We ran DFT-PBEsol on a (0001)-oriented surface of rh-indium oxide (9.7 Å film) and found that its mean distance to the closest neighbouring atom is 2.083 Å, its slab thickness between the outermost nuclei is 7.377 Å and its shortest interatomic distance d$_{min}$ is 1.994 Å.
We ran HSE06@PBE on AlIn$_2$PAs$_2$ in Imm2, #44 and found that its calculated bandgap is 1.26 eV.
We ran WC on ZrTiNbN3 in Imm2 and found that its DOS within ~0.2 eV of E$_F$ is 0.389 states/eV per atom.
We ran SevenNet-l3i5+D3(BJ) (machine-learned potential) on ordered Hf$_{0.5}$Zr$_{0.5}$O$_2$ in P2$_1$/m, #11 and found that its formation energy is -3.48 eV atom⁻¹.
When Ni$_4$VZr in C2/m, #12 is calculated with DFT-PBEsol, the formation energy is -0.30 eV atom⁻¹.
We ran DFT-PBE on a (10-10) thin film of TiS (titanium monosulfide) (about 8 Å thick, with Te for the outermost S) and found that its net magnetic moment μ is 0.28 μ_B/atom.
We ran revPBE on CoTiSi in P-62m, #189 and found that its DOS within ~0.4 eV of E$_F$ is 0.698 states/eV per atom.
When ordered Hf$_{0.5}$Ti$_{0.5}$O$_2$ in I-4m2, #119 is calculated with DFT-PBE, the lattice parameter a is 3.911 Å, the density ρ is 6.213 g/cm³, the mean distance to the closest neighbouring atom is 1.997 Å and the average distance from Hf to its 6 nearest neighbors is 2.071 Å. In experiments on Hf0.5Ti0.5O2 (Pbcn), the density is 7.21 g/cm³.
We ran WC on CdNi2O4 in Fd-3m and found that its DOS within ~0.4 eV of E$_F$ is 0.509 states/eV per atom, its spin polarization ratio near the Fermi energy is 76.36 % and its highest spin moment of any atom is 0.741 Bohr magnetons.
When a (100)-oriented surface of ordered SrCaSi$_{0.5}$Ge$_{0.5}$ in Pmn2$_1$, #31 (4.9 Å film) is calculated with DFT-PBEsol, the mean distance to the closest neighbouring atom is 2.933 Å, the slab thickness between the outermost nuclei is 3.019 Å and the shortest interatomic distance d$_{min}$ is 2.877 Å.
When a (110)-oriented surface of Co$_2$MoTa$_3$ in Fmm2, #42 (8.5 Å film) is calculated with DFT-PBEsol, the γ$_{surf}$ is 3.14 J/m2.
When Al on the Cr site in a sheet of GeCrTe$_3$ (16.7% Al) is calculated with DFT-PBE, the net magnetic moment of the simulation cell (spin only) is 15 Bohr magnetons and the highest spin moment of any atom is 3.291 Bohr magnetons.